DFT results

Calculations on C-on-Si substitution near the interface of a nitrided SiO₂ layer on 4H-SiC(112̄0) (0.9 Å into the 4H-SiC from interface 1, at a site bonded to 1 C + 2 N + 1 O) with HSE06 hybrid DFT (remark: one site in one model; this method missed its lab check) yield a (+1/0) charge transition level above the VBM of 4H-SiC of 0.01 eV, a +1/0 defect level measured down from the conduction-band bottom of 4H-SiC of 3.12 eV, an E_t − E_v (+1/0), a-SiO₂ of 2.55 eV and an E_CBM(a-SiO₂) − ε(+1/0) of 4.92 eV.